DFT-r2SCAN gives Ba2AgZn6Ga in C2/m an interband ε_2 at 3 eV of 10 and an interband ε_2 at 5 eV of 4.2.